Q: What does DFT-PBEsol give for HfCuZn4 (P6/mmm)?
A: The in-plane ρλ product is 13.69 10⁻¹⁶ Ω m², the product of resistivity and electron mean free path along the c direction is 7.677 10⁻¹⁶ Ω m², the ν<sub>H</sub> is 0.361, the speed of sound (longitudinal, polycrystalline) is 4.199 km/s, the v<sub>t</sub> (polycrystal) is 1.956 km/s and the Debye temperature from elastic wave velocities is 268.4 K.

Task: estimate the DFT-r2SCAN result for tetragonal intermetallic BaZn (#123) (keeping the BaMg lattice).
Answer: in-plane ρλ product 16.96 10⁻¹⁶ Ω m² and product of resistivity and electron mean free path along the c direction 17.12 10⁻¹⁶ Ω m²

Q: What does DFT-PBEsol give for trigonal hafnium palladium phosphide (HfPd<sub>2</sub>P<sub>2</sub>) (#164)?
A: The in-plane ρλ product is 9.077 10⁻¹⁶ Ω m², the product of resistivity and electron mean free path along the c direction is 8.211 10⁻¹⁶ Ω m², the ν<sub>H</sub> is 0.347, the speed of sound (longitudinal, polycrystalline) is 5.072 km/s, the v<sub>t</sub> (polycrystal) is 2.457 km/s and the Debye temperature from elastic wave velocities is 326.3 K.

Task: estimate the DFT-PBEsol result for trigonal intermetallic La<sub>3</sub>In<sub>2</sub>Al (#164).
Answer: in-plane ρλ product 31.12 10⁻¹⁶ Ω m², product of resistivity and electron mean free path along the c direction 31.72 10⁻¹⁶ Ω m², ν<sub>H</sub> 0.307, speed of sound (longitudinal, polycrystalline) 3.650 km/s, v<sub>t</sub> (polycrystal) 1.927 km/s and Debye temperature from elastic wave velocities 209.7 K